DFT results

We ran scalar-relativistic PBE0 on a pair of neutral As and Cd atoms in vacuum (pair energy minus the sum of the isolated-atom energies, lowest state found) (remark: not checked against measurements) and found that its interatomic potential at 2.2 Å is 0.612 eV, its interatomic potential at 2.4 Å is -0.004 eV and its interatomic potential at 2.6 Å is -0.261 eV.
We ran ωB97M-V/C-PCM//B3LYP-D4 on the aqueous cleavage of the Si-O bond of Si(OH)3-OPO(OH)2 (a cluster model of phosphosilicate glass) by H3PO4 (3 further explicit waters, etchant at 1 mol/L, an alternative to the lowest path found, associative path) (remark: this method missed its lab check) and found that its ΔG‡ at 25 °C (maximum rise in G from the reactants or any prior minimum) is 39.8 kJ/mol.
When the point defect Oᵢ in alpha-quartz silica (P3₂21) (charge 0, C1 symmetry, local vibrational mode: the highest of 2, in a phonon gap) is calculated with r²SCAN (remark: its lab check passed, but had no case like this), the harm. freq. is 1007 cm⁻¹, the harmonic LVM frequency with the defect's ¹⁶O replaced by ¹⁸O is 991 cm⁻¹ and the harmonic wavenumber after ¹⁶O → ¹⁸O isotope substitution at an O site 1.48 Å from the defect O atom is 982 cm⁻¹.
When AlH(CH₃)* on Al-terminated RuAl(100) is calculated with RPBE//rev-vdW-DF2 (remark: the same calculation in rev-vdW-DF2 missed its lab check), the ΔE_form with Al(s) and CH₄(g) as reference states is 0.54 eV.
When the gas-phase protolysis Mo(CH2CHCH2)Cp(CO)2 + CH3OH → Mo(CH2CHCH2)(CH3O)(CO)2 + CpH is calculated with PBE0-D3(BJ)//ωB97X-D3(BJ) (remark: the same calculation in ωB97M-V missed its lab check on transition metals' reaction enthalpies), the ΔH_r(T = 298 K) is 144.8 kJ/mol.
When aqueous [AgCl(H2O)2] (distorted T-shaped, singlet) is calculated with ωB97M-V/SMD//B3LYP-D4 with no outer waters, the Ag–Cl Wiberg bond index is 0.36, the minimum silver–water Wiberg bond index is 0.05 and the maximum Ag–OH₂ Wiberg bond index is 0.14.
We ran HSE06 on r²SCAN geometries on an O atom (neighbours Ga at 1.85 Å (which has 4 O), In at 2.03 Å (4 O), In at 2.13 Å (5 O); 5.2 Å from the defect) at an O vacancy holding one H (charge 0; as H on metal; the missing O was bonded to 1 In and 2 Ga; nearest metals Ga at 1.9 Å, In at 2.1 Å, Ga at 2.6 Å, Zn at 2.7 Å and In at 3.3 Å) in a-In–Ga–Zn–O with cation ratio In:Ga:Zn = 1:2:1 (remark: a learned potential made the glass; this form is never the stable one in HSE06) and found that its s-orbital spin population in the atom's PAW sphere is 0.003 electrons and its p spin population ρ_p inside the atom's PAW sphere is 0.037 electrons.
We ran PBEsol (partly with r²SCAN force constants) + T-matrix and Boltzmann transport on the point defect Znᵢ in diamond (carbon) (charge state +2, free-carrier scattering neglected, defect concentration 1 × 10²⁰ cm⁻³) (remark: the same calculation in r2SCAN missed its lab check on dopants that give free carriers; from a small supercell, whose images affect the defect strongly) and found that its average inverse relaxation time for phonon-defect scattering at 4 THz (force-constant change ΔK only) is 36 ns⁻¹, its average inverse relaxation time for phonon-defect scattering at 6 THz (force-constant change ΔK only) is 680 ns⁻¹, its average inverse relaxation time for phonon-defect scattering at 8 THz (force-constant change ΔK only) is 840 ns⁻¹, its average inverse relaxation time for phonon-defect scattering at 12 THz (force-constant change ΔK only) is 210 ns⁻¹, its average inverse relaxation time for phonon-defect scattering at 16 THz (force-constant change ΔK only) is 230 ns⁻¹ and its average inverse relaxation time for phonon-defect scattering at 24 THz (force-constant change ΔK only) is 240 ns⁻¹.
We ran CCSD(T)//ωB97X-D3(BJ) on the exchange reaction TaCl₅(g) + AlH(CH₃)₂(g) → TaHCl₄(g) + Al(CH₃)₂Cl(g) (remark: not checked against measurements) and found that its ΔH_r(T = 298 K) is -52.7 kJ/mol.
We ran DD-PBE0 on H at an interstitial site in amorphous In-Ga-Zn oxide (In:Ga:Zn = 2:1:3 at. ratio) (sample #6, 162 atoms) (remark: a learned potential made the glass; the activation energy is too high, to judge by measurements) and found that its E_m (long-range, from the deepest site), q = +1 is 1.51 eV.
We ran r²SCAN+rVV10 on zinc blende ZnO doped with 25% Be on the cation sites (fully relaxed, single Zn₃₆Be₁₂O₄₈ SQS) and found that its effective coordination number of Zn is 4.0, its average bond length of Zn is 1.957 angstrom, its effective coordination number of Be is 4.0, its average bond length of Be is 1.685 angstrom, its effective coordination number of O is 3.5 and its average bond length of O is 1.843 angstrom.
We ran r²SCAN ΔSCF on r²SCAN+rVV10 geometries on a C atom (in C2F3O2; bonded to 2 O and C) of the adsorbed product of the step OH* + CF3COOH → O2CCF3* + H2O on hydroxylated monoclinic ZrO2(-111), with 4.5 bridging OH per nm² (coverage 0.75 per nm²) (remark: not checked against measurements; the product may have lower forms) and found that its initial-state contribution to the C 1s core-level shift relative to C bonded to 2 O and C in gas-phase CF₃COOH is -0.58 eV.
When diffusion of the Al self-interstitial along the Σ3 (112)[1-10] symmetric tilt grain boundary in L12 Al3Sc is calculated with GGA-PBEsol (remark: not checked against measurements), the barrier height for diffusive migration along [1-10] is 0.67 eV, the barrier height for diffusive migration along [11-1] is 0.99 eV, the migration barrier along the easiest direction, referenced to bulk is 0.63 eV and the migration barrier in the easiest direction minus the bulk's, plus the segregation energy is -1.56 eV.
We ran r²SCAN-D4/SMD//B3LYP-D4 on the cleavage of the Sc–O bond by HCl in water for the Sc(OH)F(H₂O)-OSc(OH)₂(H₂O) cluster model of Sc₂O₃ (with 3 extra waters treated explicitly, 1 mol L⁻¹ preassembled etchant, metal first coordinates the incoming group) (remark: this method missed its lab check; includes the metal's uptake of water; the metal may hold too few waters; forms with a further bridge, which can be much lower, were left out) and found that its Gibbs free energy of association of the separated reactants into the reactant complex at 25 °C is -118.3 kJ/mol, its free-energy difference at 25 °C (first intermediate, with the bond intact and a non-water entering group attached to the metal, minus separated reactants) is -106.6 kJ/mol, its G(TS2, 2 H transfers) − G(separated reactants) at 25 °C is -73.9 kJ/mol, its free energy of intermediate 2, with the bond unbroken and a new non-aqua ligand on the metal centre, relative to the isolated reactants at 25 °C is -73.9 kJ/mol, its G(TS3, Sc-O breaking) − ΣG(isolated reactants) at 25 °C is -67.8 kJ/mol and its G(product complex) − G(separated reactants) at 25 °C is -98.2 kJ/mol.
We ran LAK on r²SCAN geometries on a Zn atom (bonded to 4 O; 3.64 Å from the defect) at an O vacancy holding one H (charge -1; as H on metal; the missing O was bonded to 1 In and 3 Zn; nearest metals Zn at 2.0 Å, Zn at 2.1 Å, Zn at 2.4 Å, In at 2.5 Å and Zn at 3.1 Å) in amorphous In-Zn oxide (In:Zn = 1:3) (remark: such values missed their lab check; a learned potential made the glass; it may ionize in a larger cell; metals trap two of the electrons, and in HSE06 such forms are almost never as stable as charge +1; includes a lasting rearrangement of the glass) and found that its ⁶⁷Zn NQCC (C_Q) is -20.8 MHz.
When the Vac(B)-Vac(N) complex in c-boron nitride (charge +1, spin 1/2, about Cs symmetry, nucleus: N with 4 B at 1.56 to 1.59 Å, 2.45 Å from the atom with the most spin) is calculated with HSE, the ¹⁴N Fermi contact hyperfine constant is 7.09 MHz, the dipolar hyperfine coupling T of ¹⁴N (A∥ = A_iso + 2T) is 2.37 MHz, the ¹⁴N nuclear quadrupole coupling constant is 0.13 MHz, the η_Q is 0.32, the Voronoi spin population of the atom is 0.037 electrons and the s-orbital spin population in the atom's PAW sphere is 0.003 electrons.
We ran GGA-PBEsol on Lu4PdGa12 (Im-3m) (r2SCAN structure) and found that its G/A (ballistic) across (001) is 0.255 ×10¹⁵ S/m², its G/A (ballistic) across (110) is 0.253 ×10¹⁵ S/m² and its G/A (ballistic) across (111) is 0.257 ×10¹⁵ S/m².
We ran ωB97X-D3(BJ) on gaseous SiMe2(NH2)2 (name: diaminodimethylsilane) and found that its vibrational zero-point energy is 3.443 eV.
When substrate-free 1L-GaS with one adsorbed Bi atom is calculated with rev-vdW-DF2 (remark: not checked against measurements), the E_form of the neutral state, Bi-rich limit (μ_Bi = bulk Bi) is 2.53 eV.
We ran RPBE//r²SCAN+rVV10 on the etch reaction ScF3(s) + 2 HNMe2(g) → ScF(NMe2)2(g) + 2 HF(g) of bulk ScF3 (Pm-3m) (remark: only r2SCAN+rVV10 has a lab check's verdict) and found that its ΔE_overall per atom removed is 5.14 eV.
We ran r²SCAN on GaAs (gallium arsenide) (F-43m) ([100] tensile test at a constant confining pressure of 4 GPa, other stresses relaxed, stress and strain measured from the hydrostatically compressed state) and found that its separation of the gallium–arsenic neighbours most extended by the load at 27.5% applied tensile strain is 2.569 angstrom, its separation of the gallium–arsenic neighbours most extended by the load at 30% applied tensile strain is 2.585 angstrom and its separation of the gallium–arsenic neighbours most extended by the load at 32.5% applied tensile strain is 2.598 angstrom.
We ran r²SCAN on HSE06 geometries on a vacancy of Al in theta-Al2O3 (C2/m) (charge -2, spin 1/2, on the Al site with 4 O at a mean 1.77 Å, about Cs symmetry, nucleus: Al with 4 O at 1.73 to 1.77 Å, 3.18 Å from the atom with the most spin) and found that its ²⁷Al nuclear quadrupole coupling constant (NQCC) is -5.46 MHz and its Voronoi spin population of the atom is -0.001 electrons.
When the (201)/[010] symmetric tilt GB of rutile TiO₂ is calculated with r²SCAN (remark: may depend on the cell's size), the shortest O-O distance is 2.45 angstrom, the O-Ti distance of closest approach is 1.74 angstrom and the shortest Ti-Ti distance is 2.79 angstrom.
We ran transition-state theory on r²SCAN+rVV10 on HfCl4 adsorbed on a full inhibitor layer of pyrrole (bound by pyrrole → C4H4N* + ½ H2; 4.0 per nm²) on pristine Cu(111) (10 Pa gas pressure, 1.48 nm² cell) (remark: not checked against measurements; the inhibitors move aside, over an unknown barrier; with estimated vibrations) and found that its log10 θ_mol,eq (fractional, non-reactive) at 250 °C is -1.7.
When CH₂CC(C)CHCHC adsorbed on the Ni/Si-terminated NiSi(111) surface is calculated with rev-vdW-DF2, the smallest bond length between C of the adsorbate and Si of the surface is 1.92 angstrom, the smallest bond length between C of the adsorbate and Ni of the surface is 2.04 angstrom and the longest C-C bond length in the adsorbate is 1.47 angstrom.
We ran r²SCAN+rVV10 on an M-phase (P21/c) Hf₀.₅Zr₀.₅O₂ (111) film with 3 layers of metal ions and vacuum on both sides (layer-by-layer Hf/Zr alternation, 4 O per surface exchanged for F (2 F per O) in a 49 Å² cell) (remark: not checked against measurements) and found that its cation layer 1–2 spacing (surface layer = 1, avg. of both sides) is 2.906 angstrom.
We ran PBEsol ΔSCF on r²SCAN+rVV10 geometries on a Cl atom (bonded to Ti of the surface) of reacted HCl (split into Cl (on Ti) and H (on Ti)) on bare TiN(100) (coverage 0.86 per nm²) (remark: not checked against measurements; other products may be lower) and found that its Cl 2p3/2 binding energy shift relative to Cl bonded to H in gas-phase HCl (work function of the adsorbate-free surface added) is -6.50 eV.
When gaseous C6H4Cl (SMILES Clc1[c]cccc1) is calculated with ωB97M-V//ωB97X-D3(BJ) (remark: not checked against measurements), the adiabatic ionisation potential (AIP) is 8.53 eV.
We ran RPBE//r²SCAN+rVV10 on the reaction SiMe(NMe2)3 → SiMe(NMe2)2* + NMe2* (SiMe(NMe2)3 = tris(dimethylamino)(methyl)silane) on pristine Mo(110) (A = 1.12 nm² per cell) (remark: r2SCAN+rVV10 missed its lab check on barriers; the saddle may be that of another motion) and found that its transition-state energy relative to the adsorbed state is 0.07 eV, its E_TS − E(separated reactants) is 1.34 eV and its greatest barrier out of a local minimum on the reaction path is 0.41 eV.
We ran optB88-vdW//PBE0-D3(BJ) on the gas-phase reaction Nb((CH3)3CN)(N(CH3)2)3 → NbH((CH3)3CN)(N(CH3)2)2 + CH3NCH2 (remark: not checked against measurements) and found that its ΔH_r(T = 298 K) is 174.2 kJ/mol.
When vacant O site in amorphous In–Zn oxide (In:Zn = 2:1) (sample #8, 168 atoms) is calculated with DD-PBE0 (remark: a learned potential made the glass; not checked against measurements; the highest saddle's energy is only estimated; corrected for the glass's own relaxation), the E_m (long-range, from the deepest site), q = +2 is 1.48 eV.
When the Rb + Rb system (two neutral atoms in free space) (pair energy minus the sum of the isolated-atom energies, lowest state found) is calculated with scalar-relativistic LDA (remark: not checked against measurements), the interatomic potential at 0.3 Å is 8688.3 eV, the interatomic potential at 0.35 Å is 5856.0 eV, the interatomic potential at 0.4 Å is 4057.0 eV, the interatomic potential at 0.45 Å is 2933.3 eV, the interatomic potential at 0.5 Å is 2186.1 eV and the interatomic potential at 0.6 Å is 1175.7 eV.